| Crystal | Space group | Case | Functional | Remark | Result |
|---|---|---|---|---|---|
| Mn6RuPdN2 | P4/mmm | -0.75% biaxial strain in the (001) plane | GGA-PBEsol | doubtful | density of states within about 0.2 eV of the Fermi energy 0.772 states/eV per atom; spin polarization near EF 14.56 %; max. atomic spin moment ms 3.279 Bohr magnetons |
| Nb₃TiC₂ | Cm | - | GGA-PBEsol | - | ΔHf -0.60 eV atom⁻¹ |